Computed values

When P4 Se3 Te1 Y4 (space group Cm, No. 8) is calculated with DFT-r2SCAN, the YPSe–YPTe mixing energy (P21/m endmembers as reference) is 25.06 meV/atom.

When Y4P4Te3Se (space group Cm) is calculated with BLYP (remark: doubtful: it includes the strain energy of another functional's geometry), the YPSe–YPTe mixing energy (P21/m endmembers as reference) is 16.38 meV/atom.